At the r²SCAN level, a neutral Si vacancy (site 2 of 15) in SnSi15 (P3m1) (64-atom cell) shows a mean outward shift of the defect site's first shell of neighbours of -0.301 Å and a largest shift of a host atom of 0.805 Å.

At the GGA-PBEsol level, a substitutional Ge impurity at the Ga site in GaRu2Y5 (Fmmm, no. 69) (1 of 4 replaced) shows a density of states within about 0.4 eV of the Fermi level of 0.794 states/eV per atom.

At the r²SCAN+rVV10 level, a substitutional Fe impurity at the Nb site in La2NbO5 (I4/m, no. 87) (1 of 4 replaced) shows a substitution energy of 2.69 eV.

According to GGA-PBEsol, Co2Ti2Y (I4/mmm, no. 139) has a formation energy of -0.32 eV/atom.

According to r²SCAN, a neutral Al-on-As antisite (site 2 of 6) in Al4As6GaIn (P3m1, no. 156) (periodic cell with 48 atoms) (remark: doubtful) has a net spin moment of the cell of 0.221 μB and a largest spin moment on one atom of 0.036 μB.

According to r²SCAN, the (100) surface of tetragonal BaO2 (I4/mmm) (9.4 Å film) has an electron affinity of 1.55 eV.

According to HSE12s, a sheet of Br6Li2Pt (P-31m, no. 162) (3 ML) has an ionization energy of 8.01 eV.

According to HSE, the (11-20) surface of Nb4InC2Se (P-6m2) (6.5 Å film) (remark: doubtful: it includes the strain energy of another functional's geometry) has a surface energy of 2.12 J/m2.

According to MS-B86bl, Al8Co2IrNi4Ru (Fmm2, no. 42) (remark: doubtful: it includes the strain energy of another functional's geometry) has an energy of mixing from RuCoNi2Al4 and IrCoNi2Al4 in the Pmm2 structure of -12.42 meV/atom.

According to r²SCAN, a (1 0 0) slab of FeMn4Ni5 (C2/m, no. 12) (11.5 Å thick film) has a net magnetic moment of 2.32 μB/atom.

At the GGA-PBEsol level, a neutral Ir interstitial in Sr2ScIr4Ge3 (P-4m2) (30-atom cell) shows a density of states within about 0.4 eV of the Fermi level of 0.437 states/eV per atom.

According to rev-vdW-DF2, a sheet of ordered Hf0.5Ti0.5SSe (Pm, no. 6) (1-layer) has an electron affinity of 5.60 eV.